1. RuSn2 [I4/mcm, #140], Sn-site Fe (Fe_Sn), 1 in 16: DFT-HSE06 density of states N(E) averaged over approximately EF ± 0.4 eV 0.441 states/eV per atom, spin polarisation near the Fermi level 0.48 %, total spin magnetic moment of the cell 3.668 Bohr magnetons, largest local magnetic moment (spin contribution) 3.501 Bohr magnetons
2. Sr2MgRh4As3 [C222], Ag substituting for Rh (site 2 of 3), 1 in 12: r²SCAN+SOC density of states N(E) averaged over approximately EF ± 0.4 eV 0.551 states/eV per atom
3. Bi4STe2Se3 [Cm, #8]: PBEsol+D3(BJ) hole effective mass mh* harmonically averaged over directions 0.309 m_0
4. RbH2OF [Pnma], Br substituting for F, 1 in 8: DFT-HSE06 substitution energy E_sub 2.3 eV
5. AlB2-type thorium disilicide(11-20) slab, 12.3 Å film: DFT-HSE06 computed energy gap 0.0 eV [experiment: bulk ThSi2 (β, P6/mmm): band gap = 0 eV (a metal, no gap)]
6. Co2PdNi3(100) slab [C2/m, #12], 8.2 Å film: PET-OMat-S (machine-learned potential) surface energy 1.8 J m-2
7. TiNbMoGa [P4mm], neutral Nb-on-Ti antisite, 32-atom cell: DFT-HSE06 density of states N(E) averaged over approximately EF ± 0.4 eV 0.344 states/eV per atom
8. lithium thiophosphate [Pmn21, #31], neutral Ar in an interstitial position (Ar_i), 32-atom cell: rSCAN computed widest gap in the density of states around EF 2.984 eV, computed E_LUMO − E_HOMO 2.984 eV
9. Co2Al3(10-11) slab [R-3m, #166], 9.4 Å film: DFT-r2SCAN mean NN distance 2.398 angstrom, distance between the top and bottom atomic planes of the slab 8.026 angstrom, shortest interatomic distance 2.324 angstrom
10. ZrPdTe4 [P-3m1, #164], neutral Pd antisite on the Te site (Pd_Te) (next to 3 Pd), 24-atom cell, from the pure elements: OFR2 (remark: doubtful: it includes the strain energy of another functional's geometry) defect formation energy 1.5 eV
11. MgRh2Ni(100) slab [I-4m2, #119], 7.5 Å film: DFT-r2SCAN mean NN distance 2.554 angstrom, distance between the top and bottom atomic planes of the slab 6.101 angstrom, shortest interatomic distance 2.487 angstrom
12. TaIr7 [Fm-3m, #225], neutral H in an interstitial position (H_i), 32-atom cell: optB88-vdW density of states N(E) averaged over approximately EF ± 0.4 eV 0.715 states/eV per atom
13. TaNbWRu(110) slab [F-43m, #216], 6.7 Å film: TASK (remark: doubtful) density of states N(E) averaged over approximately EF ± 0.2 eV 0.779 states/eV per atom
14. Ag2AuSn [Cmcm, #63]: AM05 (remark: doubtful: it includes the strain energy of another functional's geometry) mixing energy relative to Au3Sn and Ag3Sn in the Cmcm structure -21.12 meV/atom
15. Ti3Zr2C2N3(100) slab [C2/m, #12], 9.0 Å film: DFT-r2SCAN mean NN distance 2.068 angstrom, distance between the top and bottom atomic planes of the slab 7.808 angstrom, shortest interatomic distance 1.967 angstrom
16. Ag8In [I4/mmm], (001) surface, 4.1 Å film: DFT-r2SCAN (remark: doubtful) density of states N(E) averaged over approximately EF ± 0.2 eV 0.361 states/eV per atom
17. Sb4Te3 [R-3m, #166], Te-site S (S_Te) (3-fold site), 1 in 12: DFT-r2SCAN a 4.287 angstrom, lattice parameter c 43.55 angstrom, average of the 3 shortest interatomic distances from the doping site 2.692 angstrom, per-atom volume change ΔV/V0 -1.014 %
18. SrPtAuAl5(100) slab [Imm2, #44], 8.2 Å film: DFT-HSE06 (remark: doubtful: it includes the strain energy of another functional's geometry) surface energy 1.2 J m-2
19. LuScC3N6 [R3, #146]: r²SCAN+rVV10 (remark: doubtful: it includes the strain energy of another functional's geometry) mixing energy relative to Lu2C3N6 and Sc2C3N6 in the R32 structure -0.028 meV/atom
20. BaAl2Ti2O8(10-11) slab [P-3, #147], 8.2 Å film: DFT-HSE06 E_vac − E_VBM 7.6 eV
21. In2S2Se [R-3m]: HSEsol computed smallest direct gap 1.371 eV, hole effective mass mh* harmonically averaged over directions 0.850 m_0
22. MoVS2Se2 [Pm], neutral Se vacancy (site 3 of 4), 24-atom cell: PBEsol+DMFT largest paramagnetic-state d-shell local moment at long times 0.252 Bohr magnetons, largest instantaneous d-shell magnetic moment 1.852 Bohr magnetons
23. TlTaF6 [Fm-3m, #225], Ta-site vanadium, 1 in 4: DFT-PBEsol substitution energy E_sub 3.2 eV
24. SrGaBi [Pnma], (100) surface, 12.5 Å film: PBEsol+D3(BJ) computed energy gap 0.0 eV
25. Fe4Rh5Zn(110) slab [P4/mmm, #123], 6.3 Å film: DFT-r2SCAN surface energy 2.2 J m-2
26. SrCaMg4Ag2 [Pmm2]: LAK density of states N(E) averaged over approximately EF ± 0.4 eV 0.561 states/eV per atom
27. La2GeBr2 [P-3m1, #164]: r²SCAN+D3(BJ) a 4.418 angstrom, lattice parameter c 9.881 angstrom
28. Mo2CrRuN4 [P3m1], (11-20) surface, 5.6 Å film: r²SCAN+rVV10 computed energy gap 0.0 eV
29. SrPt2CuGa [I-4m2, #119]: SevenNet-0 (machine-learned potential) lowest ω_opt(Γ) (< 0 if imaginary) 42.68 cm-1
30. CrIr3 [Pm-3m, #221], Ir-site Ni (Ni_Ir), 8.33% Ni: DFT-PBEsol a 3.758 angstrom, average of the 12 shortest interatomic distances from the doping site 2.638 angstrom, per-atom volume change ΔV/V0 -1.476 %
31. Sr2Ni9Ga [Cmmm, #65], Ga-site Cd (Cd_Ga), 1 in 4: DFT-r2SCAN (remark: doubtful) substitution energy E_sub 1.2 eV
32. Au4Zn(0001) slab [R-3m, #166], 11.4 Å film: DFT-HSE06 vacuum work function 5.1 eV